First-principles data

a-InGaZnO4 (low density, 4.75 g/cc), O atom (bonded to 3 In and 1 Zn; 2.91 Å from the defect) at interstitial H (charge +1; as a hydroxyl; nearest metals Zn at 2.3 Å, Zn at 2.4 Å, In at 2.6 Å, Zn at 2.7 Å and Ga at 2.9 Å); DFT (r2SCAN) (remark: not checked against measurements; a learned potential made the glass; without the cell's charged background, about 0.2 eV higher per unit of positive charge; with the core hole its sign may differ); ΔEB(O 1s, initial state) with respect to the pristine-film O average 0.25 eV; O 1s binding energy shift in the initial-state approximation, relative to the same atom without the defect 0.25 eV